Calculations on the (211) face of chalcopyrite ZnSnAs$_{2}$ with r²SCAN yield a surface energy per unit area of 0.7 J m⁻². With r2SCAN+rVV10, we obtain for the (100) face of beta-SiC (remark: may be polar) a surface energy per unit area of 3.8 J m⁻². Experiment gives SiC (phase not stated) a mean surface energy of 2.8 J/m² (ceramic). With r2SCAN+rVV10, we obtain for the (130) face of monoclinic Cs$_{2}$Ge$_{2}$Te$_{5}$ in C2/c a surface energy per unit area of 0.2 J m⁻². Calculations on the (010) face of orthorhombic zirconium selenide (Zr$_{3}$Se$_{4}$) in Cmmm with r²SCAN yield a surface energy per unit area of 0.4 J m⁻². Calculations on the (111) face of monoclinic K$_{3}$TeSeSCl in Pm with r2SCAN+rVV10 (remark: may be polar) yield a surface energy per unit area of 0.3 J m⁻². With r²SCAN, we obtain for the (010) face of orthorhombic strontium tin oxide (SrSn$_{2}$O$_{5}$) in Cmcm a surface energy per unit area of 0.7 J m⁻². Calculations on the (101) face of monoclinic Cs$_{4}$Te$_{2}$Se$_{3}$S in Pm with r2SCAN+rVV10 yield a surface energy per unit area of 0.3 J m⁻². With GGA-PBEsol, we obtain for the (10$\bar{1}$3) face of hexagonal Mo-Zn compound MoZn$_{2}$ in P6$_{3}$/mmc a surface energy per unit area of 2.1 J m⁻². Calculations on the (10$\bar{1}$1) face of hexagonal titanium beryllium germanide (TiBeGe) in P6$_{3}$/mmc with r²SCAN yield a surface energy per unit area of 1.8 J m⁻². With r²SCAN, we obtain for the (201) face of monoclinic Si$_{15}$As$_{11}$ in P2/m (remark: may be polar) a surface energy per unit area of 0.3 J m⁻². With r²SCAN, we obtain for the (21$\bar{3}$0) face of hexagonal In-Sn compound InSn$_{4}$ in P6/mmm a surface energy per unit area of 0.4 J m⁻². Calculations on the (10$\bar{1}$7) face of rhombohedral lead zirconium titanium oxide (Pb$_{4}$Zr$_{3}$TiO$_{12}$) in R3m with r²SCAN yield a surface energy per unit area of 1.0 J m⁻². With r²SCAN, we obtain for the (11$\bar{2}$) face of monoclinic Sb$_{2}$O$_{2}$(SO$_{4}$) in C2/c a surface energy per unit area of 0.3 J m⁻². With r²SCAN, we obtain for the (221) surface of AgZn3 in Pm-3m a surface energy per unit area of 0.8 J m⁻². With r²SCAN, we obtain for the (012) face of orthorhombic B$_{2}$CN in Pmma a surface energy per unit area of 2.2 J m⁻². With r²SCAN, we obtain for the (11$\bar{2}$3) face of rhombohedral niobium carbide (NbC$_{6}$) in R$\bar{3}$m a surface energy per unit area of 0.5 J m⁻². Calculations on the (120) face of orthorhombic Na-Zn-Sn-Bi compound NaZnSnBi in P2$_{1}$2$_{1}$2$_{1}$ with r²SCAN yield a surface energy per unit area of 0.4 J m⁻². Calculations on the (20$\bar{1}$) face of monoclinic lithium tin sulfide (Li$_{2}$Sn$_{2}$S$_{3}$) in C2/m with r2SCAN+rVV10 yield a surface energy per unit area of 0.3 J m⁻². Calculations on the (11-1) surface of AlNbO3 in P-1 with r²SCAN yield a surface energy per unit area of 1.0 J m⁻². With r²SCAN, we obtain for the (100) face of tetragonal GeSi$_{4}$C$_{5}$ in I$\bar{4}$ a surface energy per unit area of 3.3 J m⁻². With r²SCAN, we obtain for the (103) face of tetragonal calcium iridium silicide (CaIrSi$_{3}$) in I4mm a surface energy per unit area of 1.3 J m⁻². Calculations on the (21$\bar{3}$1) face of hexagonal nickel palladium silicide (NiPdSi) in P$\bar{6}$2m (no spin) with r²SCAN yield a surface energy per unit area of 1.8 J m⁻². Calculations on the (130) surface of V3SiC in Cmcm with r²SCAN yield a surface energy per unit area of 2.0 J m⁻². Calculations on the (10-12) surface of HgCdTe2 in P3m1 with r²SCAN yield a surface energy per unit area of 0.3 J m⁻².